scission of surface-bound Si(CH3)2 into surface-bound SiCH3 and CH3 on the Al termination of θ-CuAl2(001)
functional: harmonic transition-state theory on optB88-vdW//rev-vdW-DF2
remark: the same calculation in rev-vdW-DF2 missed its lab check on barriers
log10 of the forward rate constant in s⁻¹ (200 °C): 2.4
log10 of the forward rate constant in s⁻¹ (300 °C): 4.2
log10 of the forward rate constant in s⁻¹ (400 °C): 5.5
log10 of the backward rate constant in s⁻¹ (300 °C, per site at unit coverages): 3.6

clean (0001) facet of Ru, reaction Si(nBu)(OH)3 → C4H11O3Si* + H* (by O-H scission; Si(nBu)(OH)3 = butyltrihydroxysilane), A = 1.01 nm², P = 10 Pa
functional: transition-state theory on optB88-vdW//r²SCAN+rVV10
remark: r2SCAN+rVV10 missed its lab check on sticking probabilities; with estimated vibrations
Arrhenius activation energy of the reaction from the adsorbed state (250 °C): 0.31 eV
log10 of the rate constant of the reaction from the adsorbed state in s⁻¹ (250 °C): 9.8
log10 of the reverse rate constant in s⁻¹ (250 °C): 3.3
log10 of the reaction probability per collision (250 °C): 0.0